DFT results

Crystal	Symmetry	Case	Theory	Remark	Surface energy γ [J/m2]
Cd2PI (11-20)	#160	4.3 Å slab	PET-MAD-S 1.6 (machine-learned potential)	-	0.24
orthorhombic InS (010)	-	5.3 Å slab	MACE-MPA-0+D3(BJ) (machine-learned potential)	-	0.69
wurtzite AlAs	P63mc	(11-20) surface, 8.1 Å film	r²SCAN	doubtful: it includes the strain energy of another functional's geometry	0.77
NaTh3	Pm-3m	(111) surface, 5.7 Å film	r2SCAN+SOC	-	0.85
EuO (110)	#225	7.0 Å slab	MACE-MPA-0 (machine-learned potential)	-	0.90
CuVOTe (100)	#129	7.2 Å slab	CHGNet 0.3.0 (machine-learned potential)	-	0.32
CsRbSnF6 (11-20)	#156	9.3 Å slab	GGA-PBEsol	-	0.27
Ca3S2Se (11-20)	#187	10.0 Å slab	DFT-LDA	doubtful: it includes the strain energy of another functional's geometry	0.90
CoCuAl3 (11-20)	#156	4.0 Å slab	EAM (force field)	-	1.17
Co2B (101)	#140	7.9 Å slab	DFT-LDA	doubtful: it includes the strain energy of another functional's geometry	3.38
ordered Sn0.5Si0.5O2 (110)	#20	15.3 Å slab	SevenNet-l3i5 (machine-learned potential)	-	0.44
wurtzite ZnS (10-10)	-	13.3 Å slab	WC	doubtful: it includes the strain energy of another functional's geometry	0.54
corundum-type In2O3 (0001)	-	7.4 Å slab	PBEsol+D3(BJ)	doubtful: it includes the strain energy of another functional's geometry	1.51
Al2NP (11-20)	#160	10.3 Å slab	PET-OMat-S (machine-learned potential)	-	0.35
NbP	I41md	(110) surface, 5.9 Å film	SevenNet-0 (machine-learned potential)	-	1.70
ordered Ga0.5Al0.5Sb (11-20)	#160	8.6 Å slab	DFT-LDA	-	0.67
Ta2W2CN3 (11-20)	#156	4.4 Å slab	MACE-MPA-0 (machine-learned potential)	-	2.30
CoFe (100)	#65	4.2 Å slab	r²SCAN	doubtful: it includes the strain energy of another functional's geometry	2.79
Ca2SnO4 (010)	#55	14.5 Å slab	MACE-MPA-0 (machine-learned potential)	-	1.30
PtCu2	I4/mmm	(100) surface, 6.9 Å film	GGA-PBE	doubtful: it includes the strain energy of another functional's geometry	1.64
Au5Ag (100)	#12	14.3 Å slab	GGA-PBE	-	0.66
zinc-blende CdS (110)	#216	6.2 Å slab	GGA-PBEsol	-	0.46
ordered Mg0.25Zn0.75O (010)	#38	11.9 Å slab	MACE-MPA-0+D3(BJ) (machine-learned potential)	-	2.61
L11 NiCu	R-3m	(10-10) surface, 4.4 Å film	SevenNet-0 (machine-learned potential)	-	1.73